Crystal	Space group	Method	Incompressibility [GPa]
EuAuIn4	Cmcm	r²SCAN	57
elpasolite Cs₂NaEuF₆	-	r²SCAN	37
cubic YMgPt₂	No. 225	r²SCAN	117
tetragonal Ag₂ZnGeTe₄	No. 82	r²SCAN+rVV10	49